{"formula": "LaOF(001) [P4/nmm] contacted by TiN(100) [Fm-3m]", "xc": "r²SCAN+rVV10 with HSE06 band edges", "remark": "this method failed a lab check: a barrier's change between two metals on one substrate", "n-type Schottky barrier height [eV]": 1.94, "p-type Schottky barrier height [eV]": 4.45}
{"formula": "Si3N4(10-10) [P31c] contacted by Nb(110) [Im-3m]", "xc": "r²SCAN+rVV10 with HSE06 band edges", "remark": "this method failed a lab check: a barrier's change between two metals on one substrate", "n-type Schottky barrier height [eV]": 3.66, "p-type Schottky barrier height [eV]": 2.48}
{"formula": "ZrSe3(001) [P21/m] contacted by NiAl(110) [Pm-3m]", "xc": "r²SCAN+rVV10 with HSE06 band edges", "remark": "this method failed a lab check: a barrier's change between two metals on one substrate", "n-type Schottky barrier height [eV]": 0.115, "p-type Schottky barrier height [eV]": 0.831}
{"formula": "La-Y-Au compound LaY2Au3", "sg": "P21/m, No. 11", "xc": "r2SCAN meta-GGA", "net magnetization [μB per atom]": 0.00}